formula & symmetry & system & method & result \\
\hline
half-Heusler TaIrGe & - & under biaxial strain of +2% in the (110) plane & SCAN+rVV10 & strain energy E$_{s}$ 16.15 meV atom⁻¹; average in-plane stress (σ$_{xx}$ + σ$_{yy}$)/2 (tensile > 0) 7.369 GPa \\
ordered In$_{0.25}$Al$_{0.75}$N & Amm2 & uniaxial [100] strain of -1.6% & DFT-r2SCAN & strain energy E$_{s}$ 2.773 meV atom⁻¹; uniaxial normal stress (compression negative) -4.645 GPa \\
Cu$_{2}$SiO$_{3}$ & Cmc2$_{1}$ & under biaxial strain of -1.6% in the (100) plane & r2SCAN+D3(BJ) & strain energy E$_{s}$ 2.943 meV atom⁻¹; average in-plane stress (σ$_{xx}$ + σ$_{yy}$)/2 (tensile > 0) -2.027 GPa \\
Ge2Si & P-3m1 & +1.5% biaxial strain in the (0001) plane, other dimensions held & DFT-PBEsol & strain energy E$_{s}$ 5.851 meV atom⁻¹; average in-plane stress (σ$_{xx}$ + σ$_{yy}$)/2 (tensile > 0) 2.777 GPa \\